Simulation summary

Q: What does r2SCAN+rVV10 give for CsPb2AlCl8 [P-1]?
A: The mean Bader charge (Cs) is 0.89 e, the mean Bader charge (Pb) is 1.34 e, the mean Bader charge (Al) is 2.47 e and the mean Bader charge (Cl) is -0.76 e.

Q: What does r2SCAN+rVV10 give for orthorhombic Sr₂ZnSbAs [Cmc2₁]?
A: The mean Bader charge (Sr) is 1.42 e, the mean Bader charge (Zn) is 0.16 e, the mean Bader charge (Sb) is -1.34 e and the mean Bader charge (As) is -1.66 e.

Q: What does r²SCAN give for cubic Sr₂LaPtO₆ [Fm-3m]?
A: The interband ε2 (0.5 eV) is 0.91, the interband ε2 (0.75 eV) is 0.20, the interband ε2 (1 eV) is 0.12, the interband ε2 (1.25 eV) is 0.30, the interband ε2 (1.5 eV) is 0.46 and the interband ε2 (2 eV) is 1.1.

Task: estimate the r²SCAN result for tetragonal Pt₂NiIn [P4/mmm].
Answer: mean Bader basin volume (Pt) 18.1 Å³, mean Bader basin volume (Ni) 11.3 Å³ and mean Bader basin volume (In) 13.1 Å³